At the transition-state theory on r²SCAN+rVV10 level, the reaction EtOH → OEt* + H* (by O-H scission; EtOH = ethanol) on Cu2O(100) with 5.6 bridging OH/nm² (model of native copper oxide) (cell footprint 1.43 nm², gas pressure set to 10 Pa) (remark: this method missed its lab check on sticking probabilities; with estimated vibrations) shows a log₁₀ of the Arrhenius prefactor for the surface reaction starting from the adsorbed state, in s⁻¹, at 250 °C of 11.8 and a log k (base 10, k in s⁻¹) for the surface reaction from the adsorbed state at 250 °C of 5.9.
According to transition-state theory on r²SCAN+rVV10, the reaction Mo(cht)(CO)3 → C10H7MoO3* + H* (by C-H scission; Mo(cht)(CO)3 = tricarbonyl(cycloheptatriene)molybdenum) at a full inhibitor layer of trimethoxy(propyl)silane (bound by Si(nPr)(OMe)3 → SiC5H13O2* + CH2O* + ½ H2; 2.0 per nm²) on bare tungsten(110) (cell footprint 1.48 nm², gas pressure set to 10 Pa) (remark: not checked against measurements; an unconfirmed saddle; the inhibitors move aside, over an unknown barrier; with estimated vibrations) has a log₁₀ of the Arrhenius prefactor for the surface reaction starting from the adsorbed state, in s⁻¹, at 250 °C of 9.4 and a log k (base 10, k in s⁻¹) for the surface reaction from the adsorbed state at 250 °C of -8.9.
At the transition-state theory on r²SCAN+rVV10 level, the reaction O-[C3H9Si]* + MoCl5 → O-MoCl4* + [C3H9Si]Cl at a full inhibitor layer of (dimethylamino)trimethylsilane (bound by SiMe3(NMe2) + H* → SiC3H9* + C2H7N; 2.0 per nm²) on β-Si3N4(0001) with surface group densities of 6.0 nm⁻² (OH) and 6.0 nm⁻² (NH) (cell footprint 1.50 nm², gas pressure set to 10 Pa) (remark: not checked against measurements; from a constrained structure, not a true saddle; the slab has a lower form; with estimated vibrations) shows a log₁₀ of the Arrhenius prefactor for the surface reaction starting from the adsorbed state, in s⁻¹, at 400 °C of 12.2 and a log k (base 10, k in s⁻¹) for the surface reaction from the adsorbed state at 400 °C of -3.4.
According to transition-state theory on r²SCAN+rVV10, the reaction MoO2Cl2 → MoO2Cl* + Cl* at a full inhibitor layer of methanethiol (bound by MeSH → CH3S* + ½ H2; 7.8 per nm²), less one molecule per cell, on bare molybdenum(110) (cell footprint 1.54 nm², gas pressure set to 10 Pa) (remark: not checked against measurements; with estimated vibrations) has a log₁₀ of the Arrhenius prefactor for the surface reaction starting from the adsorbed state, in s⁻¹, at 400 °C of 13.2 and a log k (base 10, k in s⁻¹) for the surface reaction from the adsorbed state at 400 °C of -1.8.
According to transition-state theory on r²SCAN+rVV10, the reaction Mo(cht)(CO)3 → Mo(cht)(CO)2* + CO* (Mo(cht)(CO)3 = tricarbonyl(cycloheptatriene)molybdenum) on bare Pt(111) (1.07 nm² cell, gas at 10 Pa) (remark: this method missed its lab check on sticking probabilities; a lower, reacted state exists; crowded by its periodic images; its electronic state is in doubt; the adsorbed molecule has a nearly broken bond) has a log₁₀ of the Arrhenius prefactor for the surface reaction starting from the adsorbed state, in s⁻¹, at 250 °C of 14.0 and a log k (base 10, k in s⁻¹) for the surface reaction from the adsorbed state at 250 °C of 8.0.
At the transition-state theory on r²SCAN+rVV10 level, the reaction [C6H5N]H* + HfCl4 → [C6H5N]HfCl3* + HCl at a full inhibitor layer of aniline (bound by aniline + OH* → C6H6N* + H2O; 2.3 per nm²) on hydroxylated m-ZrO2(-111) with 4.5 bridging OH/nm² (cell footprint 1.33 nm², gas pressure set to 10 Pa) (remark: not checked against measurements; a higher saddle may lie on the way; from a constrained structure, not a true saddle; the true top may be higher; with estimated vibrations) shows a log₁₀ of the Arrhenius prefactor for the surface reaction starting from the adsorbed state, in s⁻¹, at 250 °C of 13.1 and a log k (base 10, k in s⁻¹) for the surface reaction from the adsorbed state at 250 °C of 2.5.
According to transition-state theory on r²SCAN+rVV10, the reaction Ru(chd)(CO)3 → RuC9H8O3* (in which its C bonds to the surface's N; Ru(chd)(CO)3 = tricarbonyl(1,3-cyclohexadiene)ruthenium) on bare TiN(100) (1.16 nm² cell, gas at 10 Pa) (remark: this method missed its lab check on sticking probabilities; a structure isn't fully relaxed; with estimated vibrations) has a log₁₀ of the Arrhenius prefactor for the surface reaction starting from the adsorbed state, in s⁻¹, at 250 °C of 13.3 and a log k (base 10, k in s⁻¹) for the surface reaction from the adsorbed state at 250 °C of 4.2.
At the transition-state theory on r²SCAN+rVV10 level, the reaction N-H* + Ru(PhEt)(Et-chd) → N-Ru(Et-chd)(PhEt·H)* (Ru(PhEt)(Et-chd) = (1-ethyl-1,4-cyclohexadiene)(ethylbenzene)ruthenium) on AlN(0001) with a mixed 3:1 NH2:NH3 termination, one group on every top Al atom (cell footprint 1.00 nm², gas pressure set to 10 Pa) (remark: this method missed its lab check on sticking probabilities; a lower path may exist; crowded by its periodic images; the polar slab has an unscreened field; with estimated vibrations) shows a log₁₀ of the Arrhenius prefactor for the surface reaction starting from the adsorbed state, in s⁻¹, at 250 °C of 10.5 and a log k (base 10, k in s⁻¹) for the surface reaction from the adsorbed state at 250 °C of -18.9.
According to transition-state theory on r²SCAN+rVV10, the reaction [C2H3O2]* + Hf(MeCp)2Me(OMe) → Me* + [C2H3O2]Hf(MeCp)2(OMe) (Hf(MeCp)2Me(OMe) = methoxo(methyl)bis(methylcyclopentadienyl)hafnium) at a full inhibitor layer of acetic acid (bound by AcOH + OH* → C2H3O2* + H2O; 3.4 per nm²) on OH-terminated amorphous SiO2 (4.1 OH nm⁻²) (cell footprint 1.45 nm², gas pressure set to 10 Pa) (remark: not checked against measurements; an unconfirmed saddle; one patch of a glass that a learned potential made; the slab has a lower form; with estimated vibrations) has a log₁₀ of the Arrhenius prefactor for the surface reaction starting from the adsorbed state, in s⁻¹, at 250 °C of 11.7 and a log k (base 10, k in s⁻¹) for the surface reaction from the adsorbed state at 250 °C of -6.0.
At the transition-state theory on r²SCAN+rVV10 level, the reaction O-H* + Ru(tmm)(CO)3 → O-Ru(CO)3(tmm·H)* (Ru(tmm)(CO)3 = tricarbonyl(trimethylenemethane)ruthenium) at a full inhibitor layer of trimethoxy(propyl)silane (bound by Si(nPr)(OMe)3 + H* → SiC5H13O2* + CH4O; 2.0 per nm²) on OH-terminated amorphous TiO2 (4.1 OH nm⁻²) (cell footprint 1.46 nm², gas pressure set to 10 Pa) (remark: not checked against measurements; one patch of a glass that a learned potential made; with estimated vibrations) shows a log₁₀ of the Arrhenius prefactor for the surface reaction starting from the adsorbed state, in s⁻¹, at 250 °C of 12.7 and a log k (base 10, k in s⁻¹) for the surface reaction from the adsorbed state at 250 °C of -7.4.
At the transition-state theory on r²SCAN+rVV10 level, the reaction Hf(NEtMe)4 → Hf(NEtMe)3* + NEtMe* (Hf(NEtMe)4 = tetrakis(ethylmethylamido)hafnium) at a full inhibitor layer of (dimethylamino)trimethylsilane (bound by SiMe3(NMe2) → SiC5H14N* + ½ H2; 1.9 per nm²) on bare Ru(0001) (1.57 nm² cell, gas at 10 Pa) (remark: not checked against measurements; from a constrained structure, not a true saddle; the inhibitors move aside, over an unknown barrier; with estimated vibrations) shows a log₁₀ of the Arrhenius prefactor for the surface reaction starting from the adsorbed state, in s⁻¹, at 250 °C of 9.7 and a log k (base 10, k in s⁻¹) for the surface reaction from the adsorbed state at 250 °C of -12.1.
At the transition-state theory on r²SCAN+rVV10 level, the reaction [C6H13S]* + Ru(EtCp)2 → EtCp* + [C6H13S]Ru(EtCp) (Ru(EtCp)2 = bis(ethylcyclopentadienyl)ruthenium) at a full inhibitor layer of hexanethiol (bound by HexSH → C6H13S* + ½ H2; 6.1 per nm²), less one molecule per cell, on bare copper(111) (cell footprint 1.48 nm², gas pressure set to 10 Pa) (remark: not checked against measurements; a lower path may exist; an inhibitor lifts off the surface, over an unknown barrier; from a constrained structure, not a true saddle; with estimated vibrations) shows a log₁₀ of the Arrhenius prefactor for the surface reaction starting from the adsorbed state, in s⁻¹, at 250 °C of 13.9 and a log k (base 10, k in s⁻¹) for the surface reaction from the adsorbed state at 250 °C of -43.6.
At the transition-state theory on r²SCAN+rVV10 level, the reaction [C5H4N]* + HfCl4 → Cl* + [C5H4N]HfCl3* at a full inhibitor layer of pyridine (bound by pyridine → C5H4N* + H*; 3.8 per nm²), less one molecule per cell, on clean C54-TiSi2(001) (cell footprint 1.57 nm², gas pressure set to 10 Pa) (remark: not checked against measurements; from a constrained structure, not a true saddle; the slab has a lower form; the top may be a constrained point on the way into the layer; with estimated vibrations) shows a log₁₀ of the Arrhenius prefactor for the surface reaction starting from the adsorbed state, in s⁻¹, at 250 °C of 13.1 and a log k (base 10, k in s⁻¹) for the surface reaction from the adsorbed state at 250 °C of 3.2.
At the transition-state theory on r²SCAN+rVV10 level, the reaction [C2H3O2]* + Ru(EtCp)2 → EtCp* + [C2H3O2]Ru(EtCp)* (Ru(EtCp)2 = bis(ethylcyclopentadienyl)ruthenium) at a full inhibitor layer of acetic acid (bound by AcOH + OH* → C2H3O2* + H2O; 6.7 per nm²), less one molecule per cell, on OH-terminated amorphous HfO2 (6.7 OH nm⁻²) (cell footprint 1.19 nm², gas pressure set to 10 Pa) (remark: not checked against measurements; from a constrained structure, not a true saddle; one patch of a glass that a learned potential made; with estimated vibrations) shows a log₁₀ of the Arrhenius prefactor for the surface reaction starting from the adsorbed state, in s⁻¹, at 250 °C of 12.5 and a log k (base 10, k in s⁻¹) for the surface reaction from the adsorbed state at 250 °C of -31.4.
At the transition-state theory on r²SCAN+rVV10 level, the reaction O-H* + MoOCl4 → O-MoOCl3* + HCl at a full inhibitor layer of aniline (bound by aniline + OH* → C6H6N* + H2O; 4.5 per nm²), less one molecule per cell, on OH-terminated amorphous Al2O3 (7.2 OH nm⁻²) (cell footprint 1.11 nm², gas pressure set to 10 Pa) (remark: not checked against measurements; from a constrained structure, not a true saddle; one patch of a glass that a learned potential made; the slab has a lower form; the true top may be higher; with estimated vibrations) shows a log₁₀ of the Arrhenius prefactor for the surface reaction starting from the adsorbed state, in s⁻¹, at 400 °C of 13.2 and a log k (base 10, k in s⁻¹) for the surface reaction from the adsorbed state at 400 °C of -1.0.
According to transition-state theory on r²SCAN+rVV10, the reaction N-H* + RuO4 → N-RuO3(OH)* on amorphous Si2N2O with 1.7 NH2, 3.4 OH and 3.4 NH per nm² (1.18 nm² cell, gas at 10 Pa) (remark: this method missed its lab check on sticking probabilities; an electron probably moves on adsorption; its edge-sharing tetrahedra may be unusually reactive; one patch of a glass that a learned potential made; the slab has a lower form; with estimated vibrations) has a log₁₀ of the Arrhenius prefactor for the surface reaction starting from the adsorbed state, in s⁻¹, at 250 °C of 11.4 and a log k (base 10, k in s⁻¹) for the surface reaction from the adsorbed state at 250 °C of -0.5.
According to transition-state theory on r²SCAN+rVV10, the reaction MoCl5 → MoCl4* + Cl* at a full inhibitor layer of acetic acid (bound by AcOH + OH* → C2H3O2* + H2O; 3.8 per nm²), less one molecule per cell, on Ru(0001) surface covered by disordered RuO2 with 3.8 OH/nm² (Ru native-oxide model) (cell footprint 1.57 nm², gas pressure set to 10 Pa) (remark: not checked against measurements; one patch of a glass that a learned potential made; the reference layer relaxed to a lower form; with estimated vibrations) has a log₁₀ of the Arrhenius prefactor for the surface reaction starting from the adsorbed state, in s⁻¹, at 400 °C of 13.2 and a log k (base 10, k in s⁻¹) for the surface reaction from the adsorbed state at 400 °C of 10.7.
According to transition-state theory on r²SCAN+rVV10, the reaction Si-H* + Hf(NMe2)4 → Si-NMe2* + HfH(NMe2)3 (Hf(NMe2)4 = tetrakis(dimethylamido)hafnium) at a full inhibitor layer of butylphosphonic acid (bound by BuPO3H2 + H* → PC4H10O3* + H2; 5.1 per nm²) on Si(100)-(2×1) with H-Si-Si-H surface dimers (one H per dimer atom) (cell footprint 1.18 nm², gas pressure set to 10 Pa) (remark: not checked against measurements; a surface atom is drawn up, over an unknown barrier; from a constrained structure, not a true saddle; other bonds change too; with estimated vibrations) has a log₁₀ of the Arrhenius prefactor for the surface reaction starting from the adsorbed state, in s⁻¹, at 250 °C of 9.9 and a log k (base 10, k in s⁻¹) for the surface reaction from the adsorbed state at 250 °C of -48.8.